Computed values

| Compound | Space group | Case | Theory | Remark | Heat of formation [eV atom⁻¹] | experiment |
|---|---|---|---|---|---|---|
| orthorhombic Sn2Cu2AgNi3 | Pmm2, no. 25 | - | revPBE | - | 0.0 | - |
| monoclinic Cd6SSe2Te3 | C2, no. 5 | - | LDA | doubtful: it includes the strain energy of another functional's geometry | -0.3 | - |
| hexagonal tantalum(IV) carbide | P63/mmc, no. 194 | - | GGA-PBEsol | - | -0.4 | TaC (Fm-3m): formation enthalpy = -144.1 kJ/mol, or -0.7467 eV/atom (298 K) |
| orthorhombic zinc metasilicate | Ibam, no. 72 | - | SevenNet-0 (machine-learned potential) | - | -2.3 | ZnSiO3 (orthorhombic, Pbca): formation enthalpy = -1232 kJ/mol, or -2.554 eV/atom |
| hexagonal AlVHfC | P-6m2, no. 187 | P3m1-ordered, unlike-pair fraction 0% | r²SCAN | doubtful: it includes the strain energy of another functional's geometry | -0.6 | - |
| monoclinic Zn2CuO3 | Cm, no. 8 | - | vdW-DF-C09 | doubtful | -1.2 | - |
| PbGe2SiS5 | Cm | - | GGA-PBE | - | -0.3 | - |
| tetragonal SRO327 | - | - | GGA-PBE | doubtful: it includes the strain energy of another functional's geometry | -2.0 | - |
| AgInSn | Amm2 | - | GGA-PBE | doubtful: it includes the strain energy of another functional's geometry | 0.0 | - |
| trigonal TaAsBr | P-3m1, no. 164 | - | LDA | - | -0.5 | - |
| hexagonal Co3Hf3GeSi2 | P-6, no. 174 | - | GGA-PBE | doubtful: it includes the strain energy of another functional's geometry | -0.7 | - |
| trigonal MoHfCN | P3m1, no. 156 | - | vdW-DF2 | doubtful: it includes the strain energy of another functional's geometry | -0.6 | - |
| rhombohedral AuNiMn2Sb2 | R3m, no. 160 | - | RPBE | doubtful: it includes the strain energy of another functional's geometry | -0.1 | - |
| tetragonal Ru2Ba3O7 | I4/mmm, no. 139 | - | GGA-PBEsol | - | -2.1 | - |
| cinnabar-phase mercury(II) selenide | - | - | GGA-PBEsol | - | -0.1 | HgSe (α, F-43m): formation enthalpy = -60 kJ/mol (298.15 K, third-law evaluation, gas flow vapour pressure) |
| La5Co3Ga2 | I213 | - | GGA-PBE | - | -0.3 | - |
| rhombohedral ordered Ba0.5Sr0.5FCl | R-3m, no. 166 | - | PET-MAD-S 1.6 (machine-learned potential) | - | -3.4 | - |
| tetragonal Sn6LaCa | P4/mmm, no. 123 | - | SCAN | doubtful: it includes the strain energy of another functional's geometry | -0.5 | - |
| monoclinic ordered In0.5Ga0.5As0.5Sb0.5 | Cm, no. 8 | - | vdW-DF-cx | - | -0.1 | - |
| trigonal AlY2LaO6 | P3m1, no. 156 | - | GGA-PBE | - | -3.1 | - |
| orthorhombic NiPtFe2 | Cmmm, no. 65 | - | MACE-MPA-0 (machine-learned potential) | - | -0.1 | - |
| tetragonal ordered PbS0.4Se0.2Te0.4 | I4mm, no. 107 | - | GGA-PBEsol | doubtful: it includes the strain energy of another functional's geometry | -0.4 | - |
| tetragonal Ru2LaKO6 | P4/mmm, no. 123 | - | LDA | doubtful: it includes the strain energy of another functional's geometry | -2.1 | - |
| tetragonal ordered AlP0.5As0.5 | P-4m2, no. 115 | - | MACE-MPA-0+D3(BJ) (machine-learned potential) | - | -0.5 | - |